DFT results

Crystal & Symmetry & Method & Theoretical band-gap energy [eV] \\
\hline
Bi3PTe2Br2 & R3m & rev-vdW-DF2 & 0.66 \\